Crystal & Symmetry & Case & Functional & Remark & Result \\
\hline
InGa3P3Sb & P3m1 & (11-20) surface, 8.1 Å film & mBEEF & - & valence band maximum below the vacuum level 5.4 eV \\
GaIn$_3$S$_4$ & Cm, monoclinic & - & rev-vdW-DF2 & - & B$_0$ 30 GPa \\
Zn$_3$Mg$_3$S$_5$Se & Cm, monoclinic & neutral zinc-site vacancy (VZn) (site 1 of 2), 36 atoms/cell & HISS & - & calculated widest gap in the density of states around E$_F$ 2.770 eV; calculated gap between the highest occupied and lowest unoccupied levels 2.770 eV \\
ZnPtSr$_2$ (010) surface & Amm2, orthorhombic & 4.4-Å-thick slab & r²SCAN-L & doubtful: it includes the strain energy of another functional's geometry & γ$_{surf}$ 0.5 J/m² \\
rhodium dioxide (RhO$_2$) & Pa-3, cubic & (110) slab, 3.4-Å-thick slab & r²SCAN & - & average nearest-neighbor distance ⟨d$_{NN}$⟩ 1.875 Å; extent of the slab's atomic coordinates along the surface normal 3.093 Å; minimum nearest-neighbour distance 1.864 Å \\
MgB$_2$C$_2$ & Pnnm, orthorhombic & - & r²SCAN+rVV10 & - & calculated widest gap in the density of states around E$_F$ 1.516 eV; calculated gap between the highest occupied and lowest unoccupied levels 1.516 eV \\
GaIn$_3$PAs$_3$ (11-20) surface & P3m1, trigonal & 8.4-Å-thick slab & PBEsol & - & calculated minimum direct band gap 1.268 eV \\
alpha-silver gallium oxide & - & molybdenum substitutional on gallium (MoGa), sublattice concentration 1/7 & vdW-DF-cx & doubtful: it includes the strain energy of another functional's geometry & substitutional energy 1.6 eV \\
copper metavanadate (CuV$_2$O$_6$) & P-1, triclinic & (110) slab, 6.4-Å-thick slab & PBEsol & - & γ$_{surf}$ 0.5 J/m² \\
Hg3S2Se & P3m1 & (11-20) surface, 6.3 Å film & PBEsol & - & valence band maximum below the vacuum level 5.4 eV \\
SnPb2P2Se6 & P3 & - & PBEsol & doubtful & low-frequency dielectric constant 37 \\
AgCa$_2$O$_6$I & R3, rhombohedral & neutral iodine interstitial ($\mathrm{I_{i}}$), 30 atoms/cell & PBEsol & - & largest displacement of a host atom 1.516 Å \\
TlGeSbBr6 & P312 & - & r²SCAN+SOC & - & calculated bandgap 2.3 eV \\
ScSCl & Pmmn, orthorhombic & zirconium substitutional on scandium (ZrSc), sublattice concentration 1/8 & r²SCAN+D3(BJ) & - & lattice constant a 3.668 Å; length of lattice vector b 5.110 Å; c 7.274 Å; average distance from the impurity site to the 6 nearest atoms 2.544 Å; change in average atomic volume -0.716 % \\
PuCaO$_4$ & R-3m, rhombohedral & - & PBEsol+U & - & max. atomic spin moment m$_s$ 2.473 μ_B \\
La6Ag5Al & - & (010) film, about 8 Å thick ({110} on the underlying cubic axes), with Zn for the outermost Ag & HLE17 & doubtful & DOS within ~0.2 eV of E$_F$ 1.935 states/eV per atom \\
IrNb$_2$Si$_2$ & C2/m, monoclinic & neutral iridium-site vacancy (VIr), 30 atoms/cell & r²SCAN & - & DOS within ~0.4 eV of E$_F$ 0.459 states/eV per atom \\
Ra2YOsO6 & I4/mmm & neutral Ra vacancy, 40-atom cell, from the pure elements & r²SCAN+rVV10 & not the ground state & formation enthalpy 6.8 eV \\
InSc$_4$YN$_6$ & P3m1, trigonal & titanium substitutional on scandium (TiSc) (site 3 of 4), sublattice concentration 1/12 & r²SCAN & - & lattice constant a 3.243 Å; c 15.78 Å; average distance from the impurity site to the 6 nearest atoms 2.188 Å; change in average atomic volume -1.208 % \\
ZrMgN$_2$ (001) surface & Pnma, orthorhombic & 11.1-Å-thick slab & PBEsol & - & electron affinity (EA) 2.0 eV \\
Ag$_2$BeI$_4$ & I-42m, tetragonal & - & PBEsol & - & reciprocal of the direction-averaged inverse hole effective mass 0.540 m_0; Hill shear modulus 7.04 GPa; Young's modulus (Voigt–Reuss–Hill average) 18.67 GPa; C11 23.57 GPa; C12 11.33 GPa \\
GaCu$_2$Ti$_3$ (101) surface & P4/mmm, tetragonal & 10.8-Å-thick slab & HSE06 & - & workfunction 3.9 eV \\
TiPdAu & I4mm & (110) surface, 9.4 Å film & r²SCAN+SOC & - & workfunction 4.6 eV \\
BiSn$_5$Se$_6$ (010) surface & C2/m, monoclinic & 6.2-Å-thick slab & r²SCAN & doubtful & workfunction 4.2 eV \\